Computed values

PBEsol ΔSCF on r²SCAN+rVV10 geometries predicts that a surface O atom (bonded to 3 Mg, and to W of the adsorbate; 0.4 Å above the adsorbate-free surface's top heavy atom) beside intact adsorbed WF6 on hydroxyl-terminated MgO(111) with 13.1 bridging OH groups per square nanometer (coverage 1.09 per nm²) (remark: its lab check passed, but had no case like this; at best metastable, as a reacted form is lower; a bond of the surface opens) has a core-level O 1s binding energy (from the vacuum level of the adsorbate-free surface, calibrated to one measured line) of 533.82 eV and a core-level O 1s binding-energy shift (relative to the substrate's own line) of 1.46 eV.
RPBE gives diffusion of the pair of substitutional C and a vacancy on Si sites along the (011) twin boundary in MnP-type NiSi (remark: not checked against measurements) a segregation energy from the same defect in bulk NiSi (negative if bound) of -0.65 eV.
HSE predicts that Mg on Si's site next to Mg on Si's site in 4H-SiC (P63mc) (4H polytype, charge +1, spin 5/2, on the hexagonal site of Si and the quasi-cubic site of Si, about Cs symmetry, nucleus: C with 2 Si at 1.81 to 1.82 Å and 2 Mg at 2.06 to 2.08 Å, with the most spin) has a principal ¹³C hyperfine value (smallest in size) of 0.00 MHz, a principal ¹³C hyperfine value (middle in size) of -3.89 MHz, a principal ¹³C hyperfine value (largest in size) of 28.1 MHz and a core-polarization part of the isotropic ¹³C hyperfine coupling of -14.6 MHz.
transition-state theory on r²SCAN+rVV10 gives one Cl2 molecule in a-SiO2 (1 OH per 6 Si, Si36O75H6 supercell) (at one cell's bottleneck, in a ring of 10 Si and 10 O atoms, centred 1.65 Å from the nearest atom of the undisturbed glass, closest contact Cl to H 2.58 Å) (remark: not checked against measurements; the glass is a bond-switching model; may hold only below about 10^3 Pa; uncertain by an order of magnitude or more; a real film may be far more permeable) a log10 of the permeability in mol/(m s Pa) (that cell's, dilute gas, 25 °C) of -36.4.
LAK on r²SCAN geometries predicts that an O atom (bonded to 2 In and 1 Zn; 3.16 Å from the defect) at an O vacancy holding two H (charge 0; as two H on metals; the missing O was bonded to 3 In and 1 Ga; nearest metals Ga at 1.9 Å, In at 2.3 Å, In at 2.4 Å, In at 2.8 Å and Zn at 3.3 Å) in amorphous InGaZnO4 of low density (5.53 g/cm³) (remark: such values missed their lab check; a learned potential made the glass; includes a lasting rearrangement of the glass) has a quadrupole coupling C_Q of ¹⁷O of 5.00 MHz.
DD-RSH-CAM gives a rhodium-on-aluminum substitution (Rh_Al) in CuAu-ordered GaAlAs2 (P-4m2) (an ordered alloy) a distance from the Rh atom to its nearest neighbour, As (charge +2) of 2.34 Å, a displacement of the Rh atom from the lattice site (charge +2) of 0.08 Å, a distance from the Rh atom to its nearest neighbour, As (charge +1) of 2.37 Å, a displacement of the Rh atom from the lattice site (charge +1) of 0.04 Å, a distance from the Rh atom to its nearest neighbour, As (charge 0) of 2.40 Å and a displacement of the Rh atom from the lattice site (charge 0) of 0.00 Å.
transition-state theory on r²SCAN+rVV10 gives the reaction Al-N + H2S → Al-SH + H-N of one molecule with one Al-N bond in amorphous AlN network (at one 1.84 Å bond picked for a low transition state, with the attacked Al bonded to 4 N, and the leaving N to 4 Al at angles of 87°, 119° and 125° to the bond) (remark: not checked against measurements; a learned potential made the glass; other bonds change too; the search is unsure in glasses with a metal; the attacked bond doesn't fully break; no tunnelling or back reaction) a log10 of the rate constant in s⁻¹ (once the molecule is beside the bond, 400 °C) of 8.5, a log10 of the rate per bond in s⁻¹ (in equilibrium with the gas at 1 bar, 400 °C) of -11.2, a log10 of the rate constant in s⁻¹ (once the molecule is beside the bond, 900 °C) of 10.5 and a log10 of the rate per bond in s⁻¹ (in equilibrium with the gas at 1 bar, 900 °C) of -4.6.
r²SCAN molecular dynamics gives one impact of a neutral 25 eV Ar atom on fluorinated m-HfO2(-111) slab with F coverage of 18.3 nm⁻² (incident at 30° from the normal, on a line that passes 1.72 Å from F 1.0 Å above the top and 1.09 Å from Hf 0.5 Å below the top, slab at 0 K, depths below the host's highest atom, negative above it) (remark: one trajectory, not a mean) a kinetic energy of the slab (at 1.2 fs) of 0.00 eV, a kinetic energy of the slab (at 7.1 fs) of 0.00 eV, a kinetic energy of the slab (at 13 fs) of 0.02 eV, a kinetic energy of the slab (at 19 fs) of 0.31 eV, a kinetic energy of the slab (at 25.1 fs) of 1.33 eV and a kinetic energy of the slab (at 31.5 fs) of 1.65 eV.